Calculated properties

SrLaPt2P2 (P6_3/mmc) by MS0 => density of states within about 0.4 eV of the Fermi energy 0.320 states/eV per atom
La2PdSi3 (P6/mmm), neutral La self-interstitial (La_i), 24-atom supercell by r2SCAN+SOC => density of states within about 0.4 eV of the Fermi energy 0.387 states/eV per atom
Ag5SnSe6 (C2/m), neutral Ag vacancy (site 1 of 3), 36-atom cell by r²SCAN => density of states within about 0.4 eV of the Fermi energy 0.399 states/eV per atom
Ca2Ni3P4 (P-4m2) by HSE06 => density of states within about 0.4 eV of the Fermi energy 0.342 states/eV per atom
LaCoAl (P2_1/c) by HSE06 => density of states within about 0.4 eV of the Fermi energy 0.457 states/eV per atom
iridium oxide (P4_2/mnm), Ti dopant on an Ir site (Ti_Ir), site fraction 1/8 by OFR2 => density of states within about 0.4 eV of the Fermi energy 0.432 states/eV per atom
Ti3Ta2NbRu6 (P-3m1) by PBEsol => density of states within about 0.4 eV of the Fermi energy 1.065 states/eV per atom
Mg6RhAg2 (P-3m1), neutral Rh on the Ag site (Rh_Ag), 36-atom supercell by r²SCAN => density of states within about 0.4 eV of the Fermi energy 0.357 states/eV per atom